Computed values

## ZrN (space group Fm-3m), S bound to the Zr vacancy
RPBE on rescaled r²SCAN geometries results
remark: not checked against measurements; the lowest interstitial has a host atom off its site, which may take a high barrier to reach; in the undisturbed crystal it would dissolve less, bind to vacancies much more strongly and perhaps move faster; the small cell strains the interstitial, raising its energy
log10 of the vacancies per host atom needed to trap half of the S (100 °C): -22.9
log10 of the vacancies per host atom needed to trap half of the S (400 °C): -12.8
log10 of the vacancies per host atom needed to trap half of the S (800 °C): -8.1

## TiSi (space group Pnma), S bound to the Ti vacancy
r²SCAN+rVV10 on rescaled r²SCAN geometries results
remark: not checked against measurements
log10 of the vacancies per host atom needed to trap half of the S (100 °C): -42.8
log10 of the vacancies per host atom needed to trap half of the S (400 °C): -24.0
log10 of the vacancies per host atom needed to trap half of the S (800 °C): -15.2

## TiSi2 (space group Cmcm), S bound to the Si vacancy, most stable of the nonequivalent Si vacancy sites
RPBE on rescaled r²SCAN geometries results
remark: not checked against measurements; includes the vacancy's move to another kind of site
log10 of the vacancies per host atom needed to trap half of the S (100 °C): -58.7
log10 of the vacancies per host atom needed to trap half of the S (400 °C): -32.7
log10 of the vacancies per host atom needed to trap half of the S (800 °C): -20.7

## WC (space group P-6m2), S bound to the C vacancy
RPBE on rescaled r²SCAN geometries results
remark: not checked against measurements
log10 of the vacancies per host atom needed to trap half of the S (100 °C): -96.5
log10 of the vacancies per host atom needed to trap half of the S (400 °C): -53.2
log10 of the vacancies per host atom needed to trap half of the S (800 °C): -33.1

## Ti2N (space group P42/mnm), S trapped at a vacancy of N
PBEsol on rescaled r²SCAN geometries results
remark: not checked against measurements; the lowest interstitial has a host atom off its site, which may take a high barrier to reach; in the undisturbed crystal it would dissolve less, bind to vacancies more strongly and perhaps move faster
log10 of the vacancies per host atom needed to trap half of the S (100 °C): -26.8
log10 of the vacancies per host atom needed to trap half of the S (400 °C): -14.7
log10 of the vacancies per host atom needed to trap half of the S (800 °C): -9.0

## ScAl (space group Pm-3m), S bound to the Al vacancy
r²SCAN+rVV10 on rescaled r²SCAN geometries results
remark: not checked against measurements
log10 of the vacancies per host atom needed to trap half of the S (100 °C): -21.2
log10 of the vacancies per host atom needed to trap half of the S (400 °C): -12.2
log10 of the vacancies per host atom needed to trap half of the S (800 °C): -8.0